Simulation summary

ScZr2ZnO in P4/mmm
functional: r2SCAN meta-GGA
interband ε2 (0.5 eV): 45
interband ε2 (0.75 eV): 28
interband ε2 (1 eV): 24
interband ε2 (1.25 eV): 21
interband ε2 (1.5 eV): 20
interband ε2 (2 eV): 19